kesterite Ag2ZnGeS4, Ga-on-Ge substitution (Ga_Ge), 1 in every 4 substituted by PBEsol => cell length a 5.637 Å, c 10.49 Å, mean distance between the dopant and its 4 nearest neighbours 2.272 Å, change in average atomic volume -0.097 %
Si4GeC3 [P-43m, No. 215], P-on-Si substitution (P_Si), with 6.25% phosphorus by PBEsol => cell length a 4.656 Å, mean distance between the dopant and its 4 nearest neighbours 1.965 Å, change in average atomic volume -0.538 %
Si7C3Ge4 [R3m, No. 160], P-on-Ge substitution (P_Ge) (next to 4 Si), with 8.33% phosphorus by PBEsol => cell length a 3.542 Å, c 63.35 Å, mean distance between the dopant and its 4 nearest neighbours 2.246 Å, change in average atomic volume -0.997 %
HfSiC2 [R3m, No. 160], N-on-C substitution (N_C) (next to 1 Hf and 3 Si), 1 in every 14 substituted by LDA => cell length a 3.239 Å, c 16.70 Å, mean distance between the dopant and its 4 nearest neighbours 2.017 Å, change in average atomic volume -0.729 %
Mg14SiBi [Amm2] by PBE => cell length a 10.22 Å, unit-cell edge length b 6.487 Å, c 10.97 Å
YPtGe [F-43m, No. 216] by r2SCAN => cell length a 6.416 Å, mass density 8.967 g cm⁻³, ⟨dNN⟩ 2.778 Å, mean separation ⟨d⟩ between germanium and its 4 closest neighbors 2.778 Å
Cu4In3Sn [Pmm2, No. 25] by PBE => cell length a 3.557 Å, unit-cell edge length b 4.151 Å, c 9.960 Å, mass density 8.101 g cm⁻³, ⟨dNN⟩ 2.658 Å, mean separation ⟨d⟩ between copper and its 9 closest neighbors 2.763 Å
NaAlSi, film with its surfaces parallel to the (100) planes, ~8 Å thick by PBEsol => cell length a 4.103 Å, unit-cell edge length b 7.297 Å, ⟨dNN⟩ 2.689 Å, out-of-plane distance between the outermost atoms 6.177 Å